Calculated properties

formula & symmetry & method & remark & result \\
\hline
lithium metaniobate & C2/m, No. 12 & GGA-PBEsol & - & minimum first-shell distance around Li 2.043 angstrom; longest Li bond length in the first coordination shell 2.074 angstrom \\
HINaRb & P4mm, No. 99 & SevenNet-l3i5+D3(BJ) (machine-learned potential) & without LO-TO splitting & maximum zone-center phonon frequency (no LO-TO splitting) 669 cm^-1 \\